[HSE06-D3(BJ)//r²SCAN+rVV10 with a ωB97M-V cluster correction] hydrogen-terminated 4H-SiC(0001) with one Si-H bond per top-layer Si atom, etch step (*C)SiF3 + HF(g) + H2O(g) → *CH + H2O(g) + SiF4(g) (HF breaking the last Si-C back bond, with H2O as the proton's relay; once the site has reacted with 2 HF), 0.98 nm² supercell (remark: not checked against measurements; on the hexagonally stacked one of this polytype's two terraces): coadsorption energy E_coads of both reactant molecules (negative = bound) = -0.67 eV
[DFT-r2SCAN] monoclinic ZrO2 (P21/c), Pd migration by the interstitial mechanism, path: the lowest for long-range travel within one plane, charge +2 (remark: not checked against measurements): migration barrier Em = 3.51 eV, ΔVm (> 0 if the migration barrier rises under compression) = 15.7 Å^3, biaxial strain sensitivity of the activation energy for migration, (001) plane, tension positive = 205 meV/%, strain derivative of the migration barrier for uniaxial stress along [100] (tensile strain positive) = -62 meV/%
[DFT-HSE06] C dangling bond (backed by three C) with added H near the interface of SiO2 on diamond(111), 0.9 Å into the diamond from interface 2 (remark: one site in one model; a lower structure may be missing; not checked against measurements): dissociation energy for release of a free H atom, defect charge q = 0 in both initial and final states = 4.49 eV, binding energy (positive if bound) relative to a free H atom (Fermi level at the VBM of diamond) = 4.49 eV, binding energy (positive if bound) relative to a free H atom (Fermi level at mid-gap of diamond) = 4.49 eV, binding energy (positive if bound) relative to a free H atom (Fermi level at the CBM of diamond) = 2.39 eV
[RPBE on rescaled rev-vdW-DF2 geometries] H diffusion into the Si-terminated Mo3Si(110) surface, 10.3 H/nm² (7/cell), weakest-bound adatom, surface → subsurface (≤ 2.15 Å deep), most stable site of each, rest on the surface (remark: not checked against measurements; a lower route may have been missed): overall activation energy (no ZPE) = 1.05 eV
[DFT-r2SCAN] amorphous Ga-Zn oxide (Ga:Zn = 1:2), O atom (bonded to 1 Ga and 2 Zn; 3.72 Å from the defect) at interstitial H (charge -1; as H on metal; nearest metals Ga at 1.6 Å, Zn at 2.9 Å, Zn at 3.1 Å, Ga at 3.2 Å and Zn at 3.4 Å) (remark: not checked against measurements; a learned potential made the glass; usually not the lowest form at this charge; without the cell's charged background, about 0.2 eV higher per unit of positive charge; with the core hole its sign may differ): initial-state chemical shift of the O 1s binding energy from its mean in the defect-free film = -0.13 eV, O 1s BE shift (initial state only, same atom, defective minus pristine) = 0.02 eV
[DFT-HSE06] bixbyite indium(III) oxide (#206), Sn–vacancy defect pair (Sn_In–V_In), In sites: CN = 6 to O, d_avg = 2.18 Å, and CN = 6 to O, d_avg = 2.19 Å, M = 1 μB (q = -1), 0 μB (q = -2), metastable at q = -2 (remark: one charge is never the lowest (negative U); the host also self-traps holes; such energies were too low in their lab check): vertical photoluminescence energy for hole capture at charge -2 = 0.74 eV
[HSE06 on r²SCAN geometries] non-crystalline In–Ga–Zn oxide with [In]:[Ga]:[Zn] = 5:1:3, O atom (bonded to 3 In and 1 Zn; 2.51 Å from the defect) at an O vacancy holding one H (charge +1; as H on metal; the missing O was bonded to 3 In and 1 Zn; nearest metals Zn at 1.9 Å, In at 2.1 Å, In at 2.2 Å, In at 2.8 Å and Zn at 3.0 Å) (remark: such values missed their lab check; a learned potential made the glass): nuclear quadrupole coupling constant C_Q of ¹⁷O = -2.67 MHz
[rev-vdW-DF2] Si(100)-(2×1), with one H on each dimer atom, band of the symmetric C-H stretch of CH3 bonded to Si (3 modes per cell) at the reacting site after the step Si-H* + SiMe3Cl → Si-SiMe3* + HCl, 1.2 nm² cell (remark: not checked against measurements; the product may have lower forms): IIR per cell (E ⊥ surface) = 10 km/mol
[RPBE] Hf/RuAl(110) (single adatom, bare surface) (remark: the same calculation in r2SCAN+rVV10 missed its lab check on metal adatoms): adatom adsorption energy E_ads (gas-phase atom as zero, negative if bound) = -6.268 eV
[rev-vdW-DF2] reaction MoO2(acac)2* + H* → MoO2(acac)* + Hacac* on Mo(321), Hacac: acetylacetone (enol), acac: acetylacetonate (remark: this method missed its lab check; a lower path, on which other bonds change too, may exist; the barrier may be far too high, as the path may not begin at the reactant's lowest pose; only an estimate, as no saddle converged): transition-state energy relative to the separately adsorbed reactants = 2.06 eV
[DFT-r2SCAN] 2H-molybdenum disulphide (#194), F–P defect pair (F_S–P_S), 2H polytype, at the measured lattice, charge 0, atom: Mo with 1 F at 2.23 Å, 4 S at 2.37 to 2.40 Å and 1 P at 2.41 Å, 2.2 Å from the defect: net Bader charge on Mo in the ground state = 1.21 e, change in Mo Bader charge relative to the perfect crystal = -0.05 e
[DD-PBE0 on HSE06 geometries] beta-Ga2O3 (C2/m), C on O's site next to Zn on Ga's site, charge 0, spin 1/2, on the Ga site with 4 O at a mean 1.84 Å and the O site with 3 Ga at a mean 1.87 Å, about C1 symmetry, nucleus: Ga with 4 O at 1.92 to 2.18 Å and 1 C at 2.00 Å, 2.0 Å from the atom with the most spin (remark: the isotropic part lacks core polarization): ⁶⁹Ga isotropic hyperfine coupling = -76.0 MHz, dipolar hyperfine coupling T(⁶⁹Ga) (A∥ = A_iso + 2T) = 4.86 MHz
[G0W0@ωB97X-D3(BJ)//ωB97X-D3(BJ)] gaseous P(NH2)(NHtBu)2, name: aminobis(tert-butylamino)phosphine: electron binding energy of occupied level 1, numbered downward from the highest with degenerate levels taken together = 8.1 eV, electron binding energy of occupied level 2, numbered downward from the highest with degenerate levels taken together = 8.6 eV, electron binding energy of occupied level 3, numbered downward from the highest with degenerate levels taken together = 9.4 eV, electron binding energy of occupied level 4, numbered downward from the highest with degenerate levels taken together = 11.1 eV, electron binding energy of occupied level 5, numbered downward from the highest with degenerate levels taken together = 11.6 eV, electron binding energy of occupied level 6, numbered downward from the highest with degenerate levels taken together = 12.0 eV
[DFT (LDA)] bilayer of MoSiGeN4 (N-Si-N-Mo-N-Ge-N from the bottom) in AbBcBbA BaAcAaB stacking, sites labeled bottom to top, uppercase for anions and lowercase for cations (remark: not checked against measurements): d_int (distance between the layers' facing atomic planes) = 2.777 Å, electrostatic potential difference (vacuum above minus vacuum below) = -1132.6 mV, interlayer shear mode frequency in the rigid-layer approximation = 24.1 cm⁻¹, wavenumber of the rigid-layer breathing mode = 30.4 cm⁻¹
[DFT-r2SCAN] non-crystalline In–Ga–Zn oxide with [In]:[Ga]:[Zn] = 5:1:6, Zn atom (bonded to 4 O at 1.86 to 1.98 Å), sample 5, generated by quenching, no defect introduced (remark: such values missed their lab check; a learned potential made the glass): ⁶⁷Zn C_Q = -13.6 MHz, ηQ = 0.50
[DFT-HSE06] monoclinic HfO2 (P21/c), C on O's site next to Zr on Hf's site, charge +1, spin 1/2, on the O site with 3 Hf at a mean 2.08 Å, about C1 symmetry, nucleus: O with 3 Hf at 2.04 to 2.10 Å, 2.75 Å from the atom with the most spin: ¹⁷O hyperfine coupling (Axx + Ayy + Azz)/3 = -11.3 MHz, anisotropic part b of the ¹⁷O hyperfine interaction (A∥ = a_iso + 2b) = -4.41 MHz, oxygen-17 quadrupole coupling constant (QCC) = -0.90 MHz, quadrupolar asymmetry parameter ηQ = 0.89, N↑ − N↓ in the atom's Voronoi cell = 0.028 electrons, atomic s spin population ρs (PAW sphere) = 0.001 electrons
[DFT (LDA)] rutile-structured TiO2 with Ti-site co-substitution of 1 Be and 2 Sb per 16-f.u. supercell, lowest in energy of the configurations sampled, zero-stress P1 structure, undistorted rutile axes a ≤ b, monodomain at 0 K with strain held fixed (remark: the same calculation in r2SCAN+rVV10 missed its lab check; the rutile cell is partly reconstructed; the rutile cell can't hold a distortion that may lower it; the cell is polar, so this may be a frozen ferroelectric's response; undoped rutile TiO2 comes out much too soft): avg. static dielectric constant κ = 99.6, static dielectric constant along a = 81.6, static εr along b = 82.9, static relative permittivity along the c axis = 134
[DFT-HSE06] α-Al2O3 (R-3c), Ca on Al's site next to Zn on Al's site, in its lowest form at each charge (remark: the pair may not be bound; not checked against measurements): defect relaxation volume in charge state -2 at EF = E_VBM = 19.9 Å^3, ΔV_rel (q = -2, EF = EC) = 3.5 Å^3, biaxial strain coefficient of the formation energy ((001) plane, tensile strain positive) in charge state -2, Fermi energy at the valence-band maximum = -717 meV/%, dE_f/dε for uniaxial stress ∥ [100] (ε > 0 in tension, q = -2, EF = E_VBM, min. over orientations) = -267 meV/%, maximum strain derivative of the defect formation energy over orientations, uniaxial tension along [100], charge state -2, Fermi level at the VBM = -233 meV/%
[HSE06 on r²SCAN+rVV10 geometries] ZB ZnO containing 16.7% calcium (cation basis), no applied stress, one SQS realization with cell contents Zn40Ca8O48 (remark: not checked against measurements): VBM relative to wurtzite, aligned at the anions = 0.02 eV, conduction band minimum relative to that of the wurtzite phase, anion-aligned = -0.08 eV
[DFT-r2SCAN] cubic SrTiO3 (Pm-3m) with H at 2.08% of the O positions and a dopant density of 1.0 × 10²¹ /cm³, neutral dopants arranged periodically, fixed undoped r2SCAN cell, without spin-orbit interaction (remark: the same calculation in HSE06 missed its lab check): m*_opt (undoped host, rigid bands, same electron concentration) = 0.737 m_e, unscreened free-carrier plasma energy from rigid filling of the undoped host's conduction bands to the same electron concentration = 1.40 eV
[DD-r²SCAN] hexagonal lanthana, F–Zr defect pair (F_O–Zr_La), charge-state-specific ground-state geometry (remark: not checked against measurements): defect relaxation volume in charge state +1 at EF = E_VBM = -2.5 Å^3, ΔV_rel (q = +1, EF = EC) = -2.0 Å^3
[DFT-PBEsol] TiSi2 (Fddd), randomly placed Re atoms on Ti sites, 2.9 per 100 lattice sites, or 9% of the Ti sites: shortest Re–Re distance = 3.20 Å, closest Re···Ti contact = 3.14 Å, closest Re···Si contact = 2.52 Å, shortest Ti–Ti distance = 3.13 Å, closest Ti···Si contact = 2.50 Å, shortest Si–Si distance = 2.48 Å
[DFT-HSE06] O vacancy in Ti3AlC(001)/m-HfO2(001)/Ti3AlC(001), within the monoclinic HfO2 layer, d = 9.3 Å from the electrode's outermost plane, interface 2, 4 Hf neighbours, 7.5×10¹³ cm^-2 (remark: one site in one model; includes a false magnetism of the electrode; not checked against measurements): formation energy at the metal gate Fermi level, chemical potential from O2 molecules = 6.49 eV, scavenging energy for moving this site's O to an interstitial site inside the electrode (negative = favourable) = 2.50 eV, O scavenging energy with this site's O substituting at an already empty C site in the electrode (negative = energy gain) = 1.22 eV, E(O moved to nearer interface) − E(O at this site) = 1.18 eV
[r²SCAN+rVV10] H-terminated Ge(111) (one H per top-layer Ge atom), surface Ge atom (bonded to 3 Ge, and to Mo of the adsorbate; level with the adsorbate-free surface's top heavy atom) beside the adsorbed product of the step Ge-H* + MoO2Cl2 → Ge-MoO2Cl* + HCl, adsorbate coverage of 0.80 per nm² (remark: the product may have lower forms): internuclear distance of the germanium-germanium bond = 2.45 Å, d(Ge–Mo_ads) = 2.57 Å